First-principles data

crystal, system, functional, remark, density of states at the Fermi level [states/eV per atom], spin polarisation near the Fermi level [%]
CuNi₂I₆, two-dimensional crystal, PBE+rVV10L, doubtful, 0.596, 53.92